Simulation summary

* LuSi (lutetium monosilicide) in Cmcm: r2SCAN + Boltzmann transport (remark: this method missed its lab check) a-axis phonon-limited resistivity at 295 K 50.9 micro-ohm cm, ρph along the b axis at 295 K 30.6 micro-ohm cm, phonon-limited electrical resistivity along c at 295 K 9.27 micro-ohm cm, direction-averaged phonon-limited resistivity at 295 K 18.7 micro-ohm cm
* silicon-I, Ir on a lattice site (Ir_Si), in its lowest form at each charge: DFT-HSE06 (remark: the spin is unsure) lowest principal value of the elastic dipole tensor for q = -1, EF = E_VBM (positive = expansive) -8.3 eV, intermediate principal value of the elastic dipole tensor (positive = expansive) for charge state -1, Fermi level at the VBM -7.2 eV, largest eigenvalue of the defect force-dipole tensor at charge -1, with the Fermi level at the valence band edge (positive when the defect expands the lattice) 7.7 eV
* gaseous OsO, name: osmium monoxide: CCSD(T)//ωB97X-D3(BJ) (remark: not checked against measurements; a ground state's spin is unsure; lacks the spin-orbit correction) IP_ad 8.84 eV, vertical electron affinity 1.49 eV, adiabatic electron affinity (AEA) 1.98 eV
* isolated system of one neutral aluminum atom and one neutral thallium atom, lowest electronic state found, head-on collision, by centre-of-mass energy: scalar-relativistic Hartree-Fock (remark: not checked against measurements; lacks spin-orbit coupling, which matters here) distance of closest approach r0 at E = 1 eV 2.146 angstrom, distance of closest approach r0 at E = 3 eV 1.939 angstrom, distance of closest approach r0 at E = 10 eV 1.651 angstrom, distance of closest approach r0 at E = 30 eV 1.363 angstrom, distance of closest approach r0 at E = 100 eV 1.068 angstrom
* a-In–Ga–Zn–O with cation ratio In:Ga:Zn = 3:1:2, O atom (bonded to 1 In, 1 Ga and 1 Zn; 3.56 Å from the defect) at interstitial H (charge +1; as a hydroxyl; nearest metals In at 2.6 Å, In at 2.7 Å, In at 2.7 Å, Zn at 2.9 Å and Ga at 3.0 Å): DFT-r2SCAN (remark: such values missed their lab check; a learned potential made the glass; the structure isn't a minimum in HSE06) ¹⁷O NMR quadrupolar coupling parameter C_Q 3.93 MHz, ηQ 0.58
* the gas-phase dissociation HMe-amd → CH3NHCNCH3 + CH3, parent molecule: N,N'-dimethylacetamidine: PBE0-D3(BJ)//ωB97X-D3(BJ) (remark: not checked against measurements) bond cleavage energy at 0 K 3.70 eV
* model native oxide of Cu: Cu2O(100), bridging OH coverage 5.6 per nm², (1-ethyl-1,4-cyclohexadiene)(ethylbenzene)ruthenium adsorbed, 1.43 nm² cell: rev-vdW-DF2//r2SCAN+rVV10 (remark: not checked against measurements; crowded by its periodic images) molecular adsorption energy (negative if bound) -0.91 eV
* low-density a-InGaZnO4 model with ρ = 5.24 g·cm⁻³, In atom (bonded to 6 O; to 5 O without the defect; 2.73 Å from the defect) at interstitial H (charge -1; as a hydroxyl; nearest metals Zn at 2.6 Å, In at 2.7 Å, In at 2.7 Å, Ga at 3.0 Å and Ga at 3.3 Å): DFT-r2SCAN (remark: such values missed their lab check, which had only other elements; a learned potential made the glass; metals trap two of the electrons, and in HSE06 such forms are almost never as stable as charge +1; includes a lasting rearrangement of the glass) ¹¹⁵In C_Q 104 MHz, ηQ 0.06
* the reaction (Cp)* → cyclo[CCHCHCHCH]* + H* on Al/Ir-terminated IrAl(110): optB88-vdW//rev-vdW-DF2 (remark: the same calculation in rev-vdW-DF2 missed its lab check) activation energy from the adsorbed reactant 0.92 eV
* stack of monoclinic HfO2(010) between TiN(001) electrodes with 7.5 more O per nm², interface 1: DFT-r2SCAN (remark: one small model of the interface) Ti-O bonds per unit interface area, from electrode Ti to oxide O 22.5 per nm², mean electrode-to-oxide Ti-O bond length 1.97 angstrom
* clean Ru(0001) surface, reaction Ru(tmm)(CO)3 → C7H5O3Ru* + H* (by C-H scission; Ru(tmm)(CO)3 = tricarbonyl(trimethylenemethane)ruthenium) at a full inhibitor layer of pivalic acid (bound by tBuCOOH → C5H9O2* + ½ H2; 3.8 per nm²), less one molecule per cell,, 1.57 nm² cell: optB88-vdW//r2SCAN+rVV10 (remark: not checked against measurements; the inhibitors move aside, over an unknown barrier; the top may be a constrained point on the way into the layer) ETS relative to the separated reactants -0.14 eV, transition-state energy difference between the inhibited and uninhibited surfaces (inhibited − uninhibited, each at its best site) 2.58 eV
* the gas-phase reaction MoCl(OH)4 → MoCl(OH)3 + OH: r2SCAN-D4//PBE0-D3(BJ) (remark: not checked against measurements) BDE_298 325.6 kJ/mol
* orthorhombic Hf0.5Zr0.5O2 capacitor with TiN(111) electrodes and an excess of 5.6 oxygen atoms per nm², Ti atom (bonded to 3 N at 1.99 to 2.09 Å, 2 O at 2.15 Å and 1 F at 2.42 Å; bonded to the added F; in the electrode's outer plane that the polarization points away from) at F on O's site (1.3 Å outside the electrode's outer plane that the polarization points away from) in a stack: r2SCAN ΔSCF (remark: atoms' shifts narrowly missed their lab check; one small model of the interface; the oxide has a head-to-head domain wall) defect-induced shift in the Ti 2p binding energy of the same atom -0.22 eV
* reaction Rh(CH3C(O)CHC(CH2)O)(acac)2* → Rh(acac)2* + CH3C(O)CHC(CH2)O* on Si-terminated MnP-type RhSi(011) (axes b < a < c), acac: acetylacetonate: harmonic transition-state theory on RPBE//rev-vdW-DF2 (remark: the barrier may be too low, as DFT didn't follow the whole path; the saddle is mainly another motion than the bond's breaking) log10 kf(200 °C) in s⁻¹ 0.6, log10 kf(300 °C) in s⁻¹ 2.8, log10 kf(400 °C) in s⁻¹ 4.3, log₁₀(k_−1/s⁻¹), reverse step, per site with θ = 1 for each reacting adsorbate, T = 300 °C -11.6
* solution-phase Si–Br scission by HF (halogen-etched silicon model cluster SiH(SiH3)2–Br, water as solvent), 3 further explicit waters, etchant at 1 mol/L, direct path with no adduct: ωB97M-V/C-PCM//B3LYP-D4 (remark: this method missed its lab check; in ωB97M-V/SMD it lies below a neighboring minimum, so is no barrier from that side) ΔG(TS) vs. isolated reactants at 25 °C (Si–F formation, Si–Br scission, 2 H transfers) 30.1 kJ/mol
* polar o-phase Hf0.5Zr0.5O2 (Pca2_1) doped with Y on 6.25% of cation sites, with 1.56% of the O sites vacant for charge compensation and a further 3.12% vacant uncompensated, stress-free, one quasi-random Hf15Zr15Y2O61 cell, uniform polarization reversal through the tetragonal structure: DFT-PBEsol (remark: the same calculation in r2SCAN+rVV10 missed its lab check; real films switch at far lower fields) intrinsic coercive field from max. dE/dP along the path, forward switching 8.9 MV/cm, intrinsic switching field from the maximum slope of the energy path, backward 7.4 MV/cm
* SiMe2Cl2 adsorbed on bare Rh(111), coverage 1.01 per nm², reacted: split into SiC2H6Cl (on Rh) and Cl (on Rh), 1 Si-Cl bond opened: r2SCAN+rVV10 (remark: this method missed its lab check; other products may be lower) ΔE_ads, reactive, from the gas phase (exothermic < 0) -2.33 eV
* one adsorbed Ti atom on the bare (100) surface of MgO, unreacted with the surface: r2SCAN+rVV10 (remark: this method missed its lab check) −E_ads, relative to the free atom (positive for stable adsorption) 1.53 eV
* splitting of the silicon model compound Si(SiH3)(OH)2-SiH3 at the Si-Si bond by the H2F3⁻ anion in water, 3 further explicit waters, etchant at 1 mol/L, associative path: r2SCAN-D4/SMD//B3LYP-D4 (remark: this method missed its lab check; the change with temperature is unreliable) log10 k (Eyring, per bond, k in s⁻¹, 80 °C, 1 M etchant) 4.7
* Si–N bond rupture upon H3PO4 attack on the silicon nitride model compound Si(OH)3-N(SiH3)2 in aqueous media, 3 further explicit waters, etchant at 1 mol/L, associative path: ωB97M-V/C-PCM//B3LYP-D4 (remark: this method missed its lab check) Gibbs energy change ΔG for forming the prereaction complex from the separated reactants at 25 °C 34.9 kJ/mol, free energy of the Si–O bond-forming transition state TS1 relative to the isolated reactants at 25 °C 70.2 kJ/mol, ΔGIM relative to the sum of the isolated reactants (adduct intermediate, T = 25 °C) 26.4 kJ/mol, Gibbs energy at 25 °C of the second transition state, where the silicon–nitrogen bond breaks, referenced to infinitely separated reactants 26.4 kJ/mol, relative free energy of the product complex (PC) at 25 °C, with the sum of the isolated reactants set to zero 1.7 kJ/mol
* isolated slab with 6 metal-atom layers built from bulk ferroelectric Pca21 ZrO2 in the (001) orientation, polar axis c, 1×2 cell, with 2 × (OH⁻ added on the positive face and H⁺ added on the negative face), doped with 2 Al for Zr and 1 O vacancy per 53 Å² cell, dopants in the outermost cation layer at the polarization's negative face: LDA on r2SCAN+rVV10 geometries (remark: not checked against measurements; includes a lasting rearrangement of the host; sensitive to the arrangement of H) Δ[E_vac(+P face) − E_vac(−P face)] on doping -0.99 eV
* bare α-Al2O3(0001), surface Al atom (bonded to 3 O, and to F of the adsorbate; 0.3 Å above the adsorbate-free surface's top heavy atom) beside intact adsorbed ClF3, coverage 0.73 per nm²: HSE06 ΔSCF on r2SCAN+rVV10 geometries (remark: its lab check passed, but had no case like this; its calibration, in a metal, may not carry over; at best metastable, as a reacted form is lower) binding energy Eb of the aluminum 2p3/2 level with respect to the vacuum level of the surface without adsorbates (calibrated to one measured line) 78.66 eV
* gas-phase dissociative electron attachment e⁻ + SeMeBr → SeMe + Br⁻: ωB97M-V//ωB97X-D3(BJ) (remark: not checked against measurements) Eth (thermochemical, 0 K) -1.15 eV
* wurtzite Al0.75Sc0.25N with Ge on 18.8% of the cation sites and compensating vacancies on 6.25% of the cation sites, stress-free, one quasi-random Al24Sc12Ge9N48 cell: DFT-r2SCAN (remark: not checked against measurements) a-axis length 3.257 angstrom, unit-cell edge c 4.983 angstrom